A Zn atom (neighbours O at 1.89, 1.96, 1.99 and 2.00 Å; nearest metal Zn at 2.92 Å; 2.22 Å from the defect) at an O vacancy (charge +2; the missing O was bonded to 2 In and 2 Zn; nearest metals Zn at 2.2 Å, In at 2.5 Å, In at 2.6 Å, Zn at 2.7 Å and Zn at 3.1 Å) in amorphous In-Zn-O with In:Zn = 1:2 was studied in HSE06 ΔSCF on r²SCAN geometries (remark: not checked against measurements; a learned potential made the glass; without the cell's charged background, about 0.2 eV higher per unit of positive charge), where its core-electron binding energy shift ΔCEBE of Zn 2p from the Zn mean in the defect-free film equals 0.13 eV.